Calculations on the ordered ZnS$_{0.75}$Se$_{0.25}$(11$\bar{2}$0) surface (P3m1, trigonal) (9.5 Å film) with LDA yield an electron affinity of 3.76 eV.
With vdW-DF-cx, we obtain for a neutral missing Si atom (v$_{\mathrm{Si}}$) (next to 2 Ge, 2 Si and 8 Ti) in ordered TiSi$_{0.75}$Ge$_{0.25}$ (Fmmm, orthorhombic) (32-atom cell) an electronic DOS in a window of about ±0.4 eV centered on the Fermi energy of 0.703 states/eV per atom.
Calculations on Br3 Cd3 Cl1 F2 (Fmm2, orthorhombic) with PBEsol yield a mean Cl–neighbor distance (3 nearest neighbors) of 2.625 Å.
Calculations on a neutral missing Te atom (v$_{\mathrm{Te}}$) (site 2 of 3) in ordered Sn$_{0.25}$Ge$_{0.75}$Te (Cm, monoclinic) (24-atom cell, from the pure elements) with BLYP (remark: doubtful: it includes the strain energy of another functional's geometry) yield a formation energy E$_f$ of 0.69 eV.
With PBE+D3(BJ), we obtain for Cu6TeS2Se3 (P3m1) (remark: doubtful: it includes the strain energy of another functional's geometry) a ΔE$_{mix}$ vs. P3m1 Cu$_2$SSe and P3m1 Cu$_2$TeSe of 17.71 meV atom⁻¹.
Calculations on As2 Ga6 P3 Sb1 (Cm, monoclinic) with MACE-MPA-0+D3(BJ) (machine-learned potential) yield an atomic volume of 22.5 Å^3/atom.
Calculations on a neutral missing Ti atom (v$_{\mathrm{Ti}}$) in C54 TiSi$_2$ (Fddd, orthorhombic) (36-atom cell) with LDA yield an electronic DOS in a window of about ±0.4 eV centered on the Fermi energy of 0.419 states/eV per atom.
With PBEsol, we obtain for the alpha-Bi(11$\bar{2}$0) surface (4.5 Å film) a computed bandgap energy of 0.00 eV. In experiments on bulk Bi (R-3m), the smallest direct gap is 0.01 eV (0 K, L-point gap of a semimetal, indirect band overlap).
With r2SCAN+D3(BJ), we obtain for a sheet of 2H-WSSe (P63mc) (1 layer) a cleaving energy of 0.48 J/m².
Calculations on a neutral O interstitial in CdMgW2O8 (P2) (24-atom cell) with PBE yield a displacement d$_{max}$ of the most displaced host atom of 0.513 Å.
Calculations on the zinc-blende HgSe(110) surface (F$\bar{4}$3m, cubic) (8.8 Å film) with HSE06 yield a computed lowest direct band-gap energy E$_{dir}$ of 1.279 eV. Measurements on bulk HgSe (F-43m) find a band gap of 0.0 eV (zero-gap material).
With r2SCAN, we obtain for a neutral B interstitial in B2 CoFe (Pm-3m) (32-atom cell) an electronic DOS in a window of about ±0.4 eV centered on the Fermi energy of 0.407 states/eV per atom, a spin polarization around the Fermi energy of -32.69 %, a total spin magnetic moment of the cell of 73.56 μB and a max. atomic spin moment m$_s$ of 3.016 μB.